DFT results

| Compound | Symmetry | System | observed | Functional | Result |
|---|---|---|---|---|---|
| rhombohedral Y2Se3 | R-3c | - | Y2Se3 (Fddd): density = 5.13 g/cm³ | r2SCAN+rVV10 | crystal density 4.83 g/cm^3; formation energy ΔEcp relative to the most competing phases 29 meV per atom; E_coh per atom 5.52 eV atom⁻¹ |
| trigonal LaZn2NbN4 | P3121 | - | - | r2SCAN with independent particles and HSE06's gap, at 589 nm | optical birefringence at λ = 589 nm (provided ħω is below the direct bandgap) 0.009; index of refraction at λ = 589 nm (if hν is below the direct bandgap) 2.76 |
| AgAuZn2 | P21 | - | - | r2SCAN | rigidity modulus 21 GPa; Young's modulus E 58 GPa |
| RaBeSiS4 | I-4 | - | - | HSE06 | calculated VBM–CBM gap 3.96 eV |
| Tl4PbBi3 | Im-3m | - | - | r2SCAN | formation energy from the elements 0.10 eV atom⁻¹ |
| monoclinic ordered Hf0.5Ti0.5OS | P21 | - | - | r2SCAN+rVV10 | calculated direct band gap 1.98 eV |
| tetragonal Ba2GeSb4S10 | P42/mbc | - | - | r2SCAN+rVV10 | phonon mean free path at which the normalized cumulative κL reaches 0.5 (BTE with r2SCAN, T = 300 K) 20.0 nm; relative weight of four-phonon processes in the scattering of heat-conducting phonons at 300 K (r2SCAN Boltzmann transport) 10.9 % |
| cubic PtGa | P213 | (100) surface | - | r2SCAN | E_surf 1.15 J/m² |
| Na2Hg7 | R-3m | no spin | - | r2SCAN | atomic volume 24.8 Å³ per atom |
| tetragonal Cu2HgTiSe4 | P-42m | temperature: 300 | - | derived from AMSET without the carriers' screening of phonons (r2SCAN's bands fitted to HSE06's, with spin-orbit coupling), and from the phonons' Boltzmann equation (r2SCAN) | peak p-type ZT at 600 K with the lattice thermal conductivity scaled from 300 K 0.8 |
| orthorhombic TlHfO(AsO4) | Pna21 | - | - | HSE06 | calculated VBM–CBM gap 5.11 eV |
| monoclinic ordered Cs2Te1.5S1.5 | P21 | (11-1) surface | - | r2SCAN+rVV10 | E_surf 0.26 J/m² |